DFT results

formula & space group & system & method & lattice thermal conductivity along the a axis [W/mK] & b-axis lattice thermal conductivity [W/mK] & lattice thermal conductivity along [001] [W/mK] \\
\hline
molybdenum trioxide & No. 176 & at 600 K & r²SCAN & 1.0 & 1.0 & 4.4 \\